Computed values

optB88-vdW predicts that Pt1 Se4 Ti1 (P-3m1) has a c33 of 35.14 GPa, a c44 of 15.31 GPa and a Poisson's ratio (Hill) of 0.254.